First-principles data

Task: estimate the r2SCAN+rVV10 result for monoclinic RaB₂S₄ in C2/c, no. 15 (temperature: 300).
Answer: 4-phonon to total scattering rate ratio for heat-carrying modes (phonon BTE, r2SCAN, 300 K) 7 % and phonon mean free path at which the normalized cumulative κ_L reaches 0.5 (BTE with r2SCAN, T = 300 K) 14.4 nm

Q: What does DFT-r2SCAN give for rhombohedral lutetia in R3̄c, no. 167?
A: The theoretical VBM–CBM gap is 4.60 eV.
Experiment gives Lu2O3 (Ia-3) a band gap of 5.5 eV.

Q: What does PBEsol, for the best-conducting or the mean polarisation give for rhombohedral PbMgTa₂O₆ in R3, no. 146 (wavelength: 633, thickness: 200) (remark: above a zero of ε1 at 0.25 eV that is too damped to count)?
A: The lowest plasmon energy for the electric field along the most conductive direction or averaged over directions is 2.41 eV.

Q: What does DFT-r2SCAN give for monoclinic TiPN₃ in Cc, no. 9?
A: The static dielectric constant ε_0 is 13.7.

Task: estimate the DFT-r2SCAN result for hexagonal Ti₂B₂N in P6̄m2, no. 187.
Answer: ω_max(Γ) without LO-TO splitting 950 1/cm, lowest optic-mode frequency ω_opt,min 155 1/cm and RMS phonon frequency 513 1/cm

Task: estimate the r2SCAN+rVV10 result for monoclinic Rb₂MgGeS₄ in C2, no. 5.
Answer: ΔH_f -1.23 eV atom⁻¹

Q: What does DFT-r2SCAN give for o-diphosphorus pentoxide?
A: The shear modulus is 25 GPa and the Young's modulus (Y) is 63 GPa.
In the lab, P2O5 (amorphous) shows a shear modulus of 12.1 GPa and a Young's modulus of 31.3 GPa (293 K).

Task: estimate the a learned potential, at 300 K with vibrations, on a structure that the potential relaxed and DFT didn't result for LuIrBC in P4/nmm.
Answer: mean atomic volume at T = 300 K from a machine-learned force field with lattice vibrations 12.95 Å³/atom

Task: estimate the r2SCAN+rVV10 result for BaPdTi2O6 in Cmmm.
Answer: average volume per atom 16.3 Å³/atom

Q: What does DFT-r2SCAN give for tetragonal LuPaO₄ in P4/mmm, no. 123?
A: The electronic contribution to the dielectric constant from r2SCAN is 5.08.

Task: estimate the DFT-HSE06 result for cubic calcium nitride fluoride in Fd3̄m, no. 227.
Answer: theoretical VBM–CBM gap 3.00 eV

Q: What does DFT-r2SCAN give for rhombohedral Li₈TeO₆ in R3̄, no. 148?
A: The theoretical VBM–CBM gap is 2.94 eV.